Compound & System & Functional & Remark & Result \\
\hline
single gas-phase pair of neutral Ba and Os atoms & pair energy minus the sum of the isolated-atom energies, lowest state found & scalar-relativistic Hartree-Fock & not checked against measurements; lacks spin-orbit coupling, which matters here & pair potential V(r) at r = 2 Å 4.028 eV; pair potential V(r) at r = 2.2 Å 2.194 eV \\
single gas-phase pair of neutral La and W atoms & pair energy minus the sum of the isolated-atom energies, lowest state found & scalar-relativistic LDA & not checked against measurements; lacks spin-orbit coupling, which matters here & pair potential V(r) at r = 1.8 Å 0.646 eV; pair potential V(r) at r = 2 Å -4.032 eV; pair potential V(r) at r = 2.2 Å -5.164 eV \\
an isolated pair of neutral F and Sr atoms & lowest electronic state found, relative to the separate atoms & scalar-relativistic r2SCAN & not checked against measurements & pair potential V(r) at r = 1.6 Å -2.489 eV; pair potential V(r) at r = 1.8 Å -5.100 eV \\
single gas-phase pair of neutral Cl and Pb atoms & pair energy minus the sum of the isolated-atom energies, lowest state found & scalar-relativistic CCSD(T) & not checked against measurements & pair potential V(r) at r = 0.4 Å 3830.7 eV; pair potential V(r) at r = 0.45 Å 2729.3 eV; pair potential V(r) at r = 0.6 Å 1140.0 eV; pair potential V(r) at r = 0.7 Å 679.7 eV; pair potential V(r) at r = 0.8 Å 412.8 eV; pair potential V(r) at r = 0.9 Å 258.6 eV \\
single gas-phase pair of neutral Fe and Ni atoms & pair energy minus the sum of the isolated-atom energies, lowest state found & scalar-relativistic CCSD(T) & not checked against measurements & pair potential V(r) at r = 1.3 Å 14.68 eV; pair potential V(r) at r = 2 Å -0.634 eV \\
single gas-phase pair of neutral S and I atoms & pair energy minus the sum of the isolated-atom energies, lowest state found & scalar-relativistic r2SCAN & not checked against measurements & pair potential V(r) at r = 0.25 Å 8869.8 eV; pair potential V(r) at r = 0.3 Å 5920.0 eV; pair potential V(r) at r = 0.35 Å 4027.2 eV; pair potential V(r) at r = 0.4 Å 2825.9 eV; pair potential V(r) at r = 0.45 Å 2054.0 eV; pair potential V(r) at r = 0.5 Å 1539.9 eV \\
single gas-phase pair of neutral N and Cd atoms & pair energy minus the sum of the isolated-atom energies, lowest state found & scalar-relativistic ωB97M-V & not checked against measurements & pair potential V(r) at r = 1 Å 51.20 eV; pair potential V(r) at r = 1.1 Å 32.68 eV; pair potential V(r) at r = 1.2 Å 20.89 eV; pair potential V(r) at r = 1.3 Å 13.28 eV; pair potential V(r) at r = 1.4 Å 8.366 eV; pair potential V(r) at r = 1.5 Å 5.208 eV \\
single gas-phase pair of neutral B and O atoms & pair energy minus the sum of the isolated-atom energies, lowest state found & scalar-relativistic Hartree-Fock & not checked against measurements & pair potential V(r) at r = 0.25 Å 630.5 eV; pair potential V(r) at r = 0.3 Å 423.8 eV; pair potential V(r) at r = 0.35 Å 300.5 eV; pair potential V(r) at r = 0.4 Å 223.1 eV; pair potential V(r) at r = 0.45 Å 171.3 eV; pair potential V(r) at r = 0.5 Å 129.6 eV \\
single gas-phase pair of neutral Ge and In atoms & pair energy minus the sum of the isolated-atom energies, lowest state found & scalar-relativistic PBE0 & not checked against measurements & pair potential V(r) at r = 1.4 Å 28.36 eV; pair potential V(r) at r = 1.5 Å 18.21 eV; pair potential V(r) at r = 1.6 Å 11.52 eV; pair potential V(r) at r = 1.8 Å 4.054 eV; pair potential V(r) at r = 2 Å 0.652 eV; pair potential V(r) at r = 2.2 Å -1.212 eV \\
an isolated pair of neutral He and Sn atoms & lowest electronic state found, relative to the separate atoms & scalar-relativistic MP2 & not checked against measurements & pair potential V(r) at r = 1.4 Å 4.256 eV; pair potential V(r) at r = 1.5 Å 2.898 eV; pair potential V(r) at r = 1.6 Å 1.999 eV; pair potential V(r) at r = 1.8 Å 0.975 eV; pair potential V(r) at r = 2 Å 0.476 eV; pair potential V(r) at r = 2.2 Å 0.223 eV \\
single gas-phase pair of neutral Ar and Ba atoms & pair energy minus the sum of the isolated-atom energies, lowest state found & scalar-relativistic LDA & not checked against measurements & pair potential V(r) at r = 3.25 Å 0.037 eV; pair potential V(r) at r = 3.5 Å 0.002 eV; pair potential V(r) at r = 3.75 Å -0.019 eV; pair potential V(r) at r = 4 Å -0.031 eV \\
single gas-phase pair of neutral Xe and W atoms & pair energy minus the sum of the isolated-atom energies, lowest state found & scalar-relativistic Hartree-Fock & not checked against measurements; lacks spin-orbit coupling, which matters here & pair potential V(r) at r = 1.2 Å 149.0 eV; pair potential V(r) at r = 1.3 Å 103.0 eV; pair potential V(r) at r = 1.4 Å 71.66 eV; pair potential V(r) at r = 1.5 Å 49.54 eV; pair potential V(r) at r = 1.6 Å 34.62 eV; pair potential V(r) at r = 1.8 Å 17.43 eV \\